Calculated properties

calcium nickel nitride in P42/mmc, substitutional Co impurity at the Ni site, 1/8 substitution by GGA-PBEsol → substitution energy 0.21 eV
In5AlP3As3 in P1, substitutional N impurity at the P site (site 3 of 3), 1/6 substitution by DFT-LDA (remark: doubtful: it includes the strain energy of another functional's geometry) → substitution energy 0.08 eV
AgGa2AsSe2 in I-4m2, Ge substituting for Ga, 1 in 10 by GGA-PBEsol → substitution energy 1.29 eV
intermetallic Pt2Al3 in P-3m1, substitutional Ta impurity at the Al site (6-fold site), 1/18 substitution by r²SCAN-L (remark: doubtful: it includes the strain energy of another functional's geometry) → substitution energy 2.35 eV
ordered InP0.5As0.5 in Cm, substitutional C impurity at the P site (site 1 of 4), 1/8 substitution by GGA-PBEsol (remark: doubtful: it relaxed to a cell whose proportions differ from the given one's by over 8%) → substitution energy 3.21 eV
CaMg2Pd9 in P4/mmm, Ni substituting for Pd (site 3 of 4), 1 in 18 by r²SCAN → substitution energy 0.48 eV
dititanium carbide in I41/amd, substitutional Ta impurity at the Ti site, 1/16 substitution by r²SCAN+SOC → substitution energy 0.23 eV
cesium mercury indium selenide (CsHg2InSe4) in I222, substitutional As impurity at the Se site, 1/16 substitution by r²SCAN+D4 (remark: doubtful: it includes the strain energy of another functional's geometry) → substitution energy 1.74 eV
lanthanum thorium platinum silicide (LaThPt4Si4) in C2/m, substitutional As impurity at the Si site (site 2 of 2), 1/12 substitution by GGA-PBEsol → substitution energy 0.14 eV
ZrMoN2 in Pnma, O substituting for N (next to 3 Mo and 3 Zr), 1 in 16 by DFT-LDA (remark: doubtful: it includes the strain energy of another functional's geometry) → substitution energy -1.30 eV
yttrium gold telluride (Y7Au2Te2) in Imm2, substitutional Al impurity at the Au site, 1/6 substitution by SCAN+rVV10 (remark: doubtful: it includes the strain energy of another functional's geometry) → substitution energy 1.79 eV
CdHgOSe in Pca21, substitutional Cu impurity at the Hg site, 1/8 substitution by r²SCAN (remark: doubtful: it includes the strain energy of another functional's geometry) → substitution energy 0.29 eV